Computed values

r2SCAN run on Ba2PbBiO6 in C2/m finished: current spin polarization P (majority minus minority) = 0.00 %, lowest Drude plasma frequency in any crystal direction = 3.34 eV, maximum plasma frequency over all directions = 3.53 eV, bulk resistivity times mean free path, ρ0λ = 38.3 10⁻¹⁶ Ω m², ρ0λ along the optimal transport axis = 35.8 10⁻¹⁶ Ω m², ρ × λ (worst-case axis) = 40.3 10⁻¹⁶ Ω m²
r2SCAN+rVV10 run on Sc3NiSn2 in Pnma, (201) surface (remark: perhaps lowered by a distortion) finished: surface formation energy = 1.41 J/m^2